{"compound": "amorphous Hf0.8Y0.2O1.63N0.18 on GaN", "method": "r²SCAN with hybrid band edges", "remark": "a learned potential made the glass", "ΔE_v (GaN relative to Hf0.8Y0.2O1.63N0.18) [eV]": 0.394}
{"compound": "LuNb on amorphous Al2O3", "method": "r²SCAN with HSE06 band edges", "remark": "a learned potential made the glass; doubtful", "φ_Bp [eV]": 4.90}
{"compound": "CrPb on amorphous Al2O3", "method": "r²SCAN with HSE06 band edges", "remark": "a learned potential made the glass; doubtful", "φ_Bp [eV]": 4.04}
{"compound": "SiTe2 (10-10) [P-3m1] contact to PbSe (111) [Fm-3m], fit 3", "method": "r²SCAN+rVV10 with HSE06 band edges", "remark": "this method failed a lab check: a barrier's change between two metals on one substrate", "φ_Bp [eV]": -0.250}
{"compound": "SiO2 with a Ru overlayer", "method": "r²SCAN with HSE06 band edges", "remark": "a learned potential made the glass; doubtful", "φ_Bp [eV]": 4.82}
{"compound": "HfSiO4 with a Hf3Si overlayer", "method": "r²SCAN with HSE06 band edges", "remark": "a learned potential made the glass; doubtful", "φ_Bp [eV]": 4.94}
{"compound": "AlInO3–GaN interface", "method": "r²SCAN with hybrid band edges", "remark": "a learned potential made the glass", "ΔE_v (GaN relative to AlInO3) [eV]": 1.51}
{"compound": "HfSiO4 with a Sb3Co overlayer", "method": "r²SCAN with HSE06 band edges", "remark": "a learned potential made the glass; doubtful", "φ_Bp [eV]": 4.13}
{"compound": "HfO2 with a Zr3Ti overlayer", "method": "r²SCAN with HSE06 band edges", "remark": "a learned potential made the glass; doubtful", "φ_Bp [eV]": 4.31}
{"compound": "Co3Cr on amorphous HfO2", "method": "r²SCAN with HSE06 band edges", "remark": "a learned potential made the glass; doubtful", "φ_Bp [eV]": 3.57}
{"compound": "ZrO2 with a Co3Ru overlayer", "method": "r²SCAN with HSE06 band edges", "remark": "a learned potential made the glass; doubtful", "φ_Bp [eV]": 3.40}
{"compound": "Al2O3 with a VZr overlayer", "method": "r²SCAN with HSE06 band edges", "remark": "a learned potential made the glass; doubtful", "φ_Bp [eV]": 4.65}